Computed values

diamond cubic Si [Fd-3m], N on Si's site next to Pt on Si's site, charge 0, spin 1/2, about C1 symmetry, nucleus: Si with 1 Pt at 2.34 Å and 3 Si at 2.35 to 2.40 Å, 2.34 Å from the atom with the most spin; DD-PBE0 on HSE06 geometries (remark: this charge is never the stable one; the isotropic part lacks core polarization); isotropic ²⁹Si hyperfine coupling a -35.6 MHz; axial ²⁹Si hyperfine coupling b (A∥ = a + 2b) -6.51 MHz
4H-SiC [P63mc], interstitial Fe, 4H polytype, charge 0, spin 1, about C3v symmetry, nucleus: Si with 4 C at 1.81 to 1.89 Å, 3.86 Å from the atom with the most spin, mean of 3 alike; DD-PBE0 on HSE06 geometries (remark: the isotropic part lacks core polarization); isotropic ²⁹Si hyperfine coupling a -12.4 MHz; axial ²⁹Si hyperfine coupling b (A∥ = a + 2b) -1.20 MHz
alpha-quartz SiO2, boron atom occupying a silicon lattice site adjacent to an arsenic atom occupying a silicon lattice site (B_Si–As_Si), charge -1, spin 1/2, about C1 symmetry, nucleus: Si with 4 O at 1.60 to 1.63 Å, 3.19 Å from the atom with the most spin; r2SCAN on HSE06 geometries (remark: this charge is never the stable one; the isotropic part lacks core polarization); isotropic ²⁹Si hyperfine coupling a -5.22 MHz; axial ²⁹Si hyperfine coupling b (A∥ = a + 2b) -2.33 MHz
β-Si3N4 [P63/m], Sb on N's site, charge -3, spin 1/2, on the N site with 3 Si at a mean 1.74 Å, about C1 symmetry, nucleus: Si with 4 N at 1.71 to 1.82 Å, 2.69 Å from the atom with the most spin; HSE06 hybrid DFT (remark: this charge is never the stable one; the isotropic part lacks core polarization); isotropic ²⁹Si hyperfine coupling a -7.76 MHz; axial ²⁹Si hyperfine coupling b (A∥ = a + 2b) -4.43 MHz